At the DFT-r2SCAN level, the Pd-Cu-Sn compound Pd6Cu2Sn (C2/m, #12) shows a ħω_p (intraband, unscreened) of 4.36 eV, a minimum unscreened plasma energy over polarizations of 3.72 eV, a −ε_1/ε_2 at 633 nm of 0.57, a fraction of incident sunlight absorbed by an opaque specimen of 32 %, a daylight transmittance of a 10 nm film of 24 % and a width of the hyperbolic region of 0.00 eV. According to DFT-r2SCAN, the Ni-Rh compound Ni4Rh5 (I4/mmm, #139) has a shortest Ni–Rh distance of 2.59 Å and a distance between nearest rhodium atoms of 2.59 Å. At the r2SCAN+rVV10 level, barium lanthanum selenide (Ba2LaSe3) (P-3m1, #164) shows a real permittivity ε′ at 633 nm of 1.7 and an imaginary relative permittivity (2nk) at 633 nm of 1.5. According to DFT-r2SCAN, calcium zinc scandium sulfide (Ca3ZnSc3S8) (R-3m, #166) has an interband contribution to ε_2 at 0.5 eV of 0.28, an interband contribution to ε_2 at 0.75 eV of 0.12, an interband contribution to ε_2 at 1 eV of 0.81, an interband contribution to ε_2 at 1.25 eV of 0.48, an interband contribution to ε_2 at 1.5 eV of 0.19 and an interband contribution to ε_2 at 2 eV of 0.22. At the DFT-r2SCAN level, titanium niobium germanide (Ti3Nb3Ge4) (Amm2, #38) shows a maximum ρλ over the transport axes of 28.2 ×10⁻¹⁶ Ω m². At the DFT-r2SCAN level, barium silver fluoride (BaAg2F8) (I422, #97) shows an electric field gradient V_zz at Ag of -20.7 ×10²¹ V/m², a silver electric field gradient (EFG) asymmetry parameter of 0.07, an electric field gradient V_zz at Ba of -7.31 ×10²¹ V/m², a barium electric field gradient (EFG) asymmetry parameter of 0.00, an abs(C_Q) for Ba of 41.7 MHz and a maximum barium nuclear quadrupole resonance (NQR) frequency of 20.9 MHz. At the DFT-r2SCAN level, ordered Sr0.5Ca1.5LaSbO6 (P1, #1) shows a G-modulus of 65.7 GPa, a Young modulus of 169 GPa, a Poisson's ratio of 0.29, a calculated density of 5.51 g/cm3, a modulus of hydrostatic compression of 133 GPa and a universal anisotropy index (5G_V/G_R + K_V/K_R − 6) of 0.17. At the GW (G0W0 from r2SCAN) level, rock-salt barium oxide shows a calculated band gap of 3.84 eV. When BaO (Fm-3m) is measured, the band gap is 4.2 eV (single crystal). According to DFT-r2SCAN, potassium barium ruthenium oxide (K2BaRuO4) (I-4m2, #119) has a Ru atomic magnetic moment μ(Ru) of 0.98 μ_B and an O atomic magnetic moment μ(O) of 0.14 μ_B. At the DFT-r2SCAN level, scheelite-type NaLaMo2O8 (I-4) shows an occupation n_2p per O atom of 4.7 and an occupied O 2p band center relative to the valence band maximum of -1.88 eV. According to DFT-r2SCAN, the Zr-Ni-Al compound ZrNiAl2 (Cmcm, #63) has a L* value of 77, a color coordinate a* of 1, a yellowness (b*) of 6 and a CIE 1976 a,b chroma of 6. At the DFT-r2SCAN level, scandium titanium phosphide (Sc5TiP6) (C2/m, #12) shows a scandium 3d density of states at the Fermi energy per eV per scandium atom of 0.22, a titanium 3d density of states at the Fermi energy per eV per titanium atom of 0.75 and a phosphorus 3p density of states at the Fermi energy per eV per phosphorus atom of 0.076. At the DFT-r2SCAN level, iron gallium antimonide (Fe4GaSb12) (Im-3, #204) shows an occupation n_3d per Fe atom of 7.0, a Fe 3d-band center vs. E_F (occupied states) of -1.95 eV, an occupation n_4s per Ga atom of 1.8, a Ga 4s-band center vs. E_F (occupied states) of -4.98 eV, an occupation n_4p per Ga atom of 1.3 and an occupation n_5s per Sb atom of 1.7. At the DFT-HSE06 level, barium cerium zinc sulfide (Ba2CeZnS5) (Cmc21, #36) shows a calculated minimum direct band gap of 2.10 eV, a calculated band gap with SOC of 1.77 eV and a calculated lowest direct bandgap including spin-orbit interaction of 1.99 eV. At the DFT-r2SCAN level, the V-Co-Ni compound VCoNi2 (Amm2, #38) shows an average volume per atom of 10.9 A^3/atom. At the DFT-r2SCAN level, iron gallium silicide (Fe14GaSi) (P4/mmm, #123) shows an average volume per atom of 12.0 A^3/atom. At the r2SCAN shifted to the HSE06 gap level, lithium metagermanate (Li2GeO3) (Cmc21, #36) shows a long-wavelength index of refraction of 1.67, an electronic dielectric constant of 2.80, an index of refraction n for 589 nm light of 1.69, a static electronic birefringence of 0.028, a birefringence at 589 nm of 0.029 and a ν_d of 51. As measured, it has a refractive index of 1.7 (at 589 nm). At the r2SCAN+rVV10 level, C14H8S2 (P21/c) shows a C44 of 8.2 GPa, a C55 of 3.1 GPa, a C66 of 8.9 GPa, a C15 of 6.4 GPa, a C25 of -1.0 GPa and a C35 of -1.0 GPa. At the DFT-r2SCAN level, MoNi3P2 (Pmc21) shows an interband contribution to ε_2 at 0.5 eV of 44, an interband contribution to ε_2 at 0.75 eV of 55, an interband contribution to ε_2 at 1 eV of 39, an interband contribution to ε_2 at 1.25 eV of 29, an interband contribution to ε_2 at 1.5 eV of 25 and an interband contribution to ε_2 at 2 eV of 21. According to DFT-HSE06, potassium calcium bismuth chloride (KCa2BiCl8) (P2/m, #10) has a calculated minimum direct band gap of 4.60 eV, a calculated band gap with SOC of 3.66 eV and a calculated lowest direct bandgap including spin-orbit interaction of 3.68 eV. At the DFT-r2SCAN level, Pd4P (I41/a) shows an avg. Bader charge (Pd) of -0.04 e and an avg. Bader charge (P) of 0.17 e. At the r2SCAN+rVV10 level, Ba2MgPuS5 (Cmc21) shows a Pu spin moment magnitude (with SOC) of 3.80 μ_B and a net μ_spin (SOC) of 3.86 μB per formula unit. According to r2SCAN+rVV10, potassium protactinium oxide (K8PaO6) (R-3, #148) has an interband contribution to ε_2 at 0.5 eV of 0.00, an interband contribution to ε_2 at 0.75 eV of 0.00, an interband contribution to ε_2 at 1 eV of 0.05, an interband contribution to ε_2 at 1.25 eV of 0.22, an interband contribution to ε_2 at 1.5 eV of 0.17 and an interband contribution to ε_2 at 2 eV of 0.35. According to r2SCAN+rVV10, cerium phosphide (CeP) (Fm-3m, #225) has a plasma frequency ω_p of 1.97 eV, an rms band velocity at the Fermi level of 1.61 ×10⁵ m/s, a figure of merit ρ_0λ of 39.3 ×10⁻¹⁶ Ω m² and a transport spin polarization of -59 %. According to DFT-r2SCAN, the Nb-Pd-Al compound NbPdAl (I4mm, #107) has a maximum ρλ over the transport axes of 28.2 ×10⁻¹⁶ Ω m². At the r2SCAN+U level, Gd2CrSbO7 (Imma, #74) shows a Curie–Weiss temperature of -4.7 K. According to DFT-r2SCAN, the Hf-Mn-In compound Hf6MnIn2 (P-62m, #189) has a G-modulus of 55.8 GPa, a Young modulus of 142 GPa, a Poisson's ratio of 0.27, a calculated density of 11.8 g/cm3, a modulus of hydrostatic compression of 105 GPa and a universal anisotropy index (5G_V/G_R + K_V/K_R − 6) of 0.24. At the DFT-r2SCAN level, hafnium copper aluminum nitride (Hf4CuAlN2) (P-6m2, #187) shows a real permittivity ε′ at 633 nm of 0.39 and an imaginary relative permittivity (2nk) at 633 nm of 13. At the DFT-r2SCAN level, rubidium silver sulfide (Rb2Ag4S3) (C2/m, #12) shows an energy separation between the two highest valence bands of 0.23 eV. At the r2SCAN+rVV10 shifted to the HSE06 gap level, WTeSe (P-6m2, #187) shows a calculated E_onset − E_g of 0.69 eV, a direct absorption onset at α = 10 μm⁻¹ of 1.74 eV, an α_dir(589 nm) of 20 per μm and an ideal solar cell efficiency for a 0.5 μm thick absorber with direct absorption only of 15.9 %. At the r2SCAN+rVV10 level, gold indium telluride (AuIn2Te) (Pmn21, #31) shows an occupation n_5d per Au atom of 9.6, an Au 5d-band center vs. E_F (occupied states) of -4.98 eV, an occupation n_5s per In atom of 1.4, an In 5s-band center vs. E_F (occupied states) of -5.14 eV, an occupation n_5p per In atom of 1.7 and an occupation n_5s per Te atom of 1.7. At the r2SCAN+rVV10 level, C15H7NO3 (P21, #4) shows a mean C Bader volume of 9.4 Å³, a mean H Bader volume of 5.5 Å³, a mean O Bader volume of 18.0 Å³ and a mean N Bader volume of 14.0 Å³.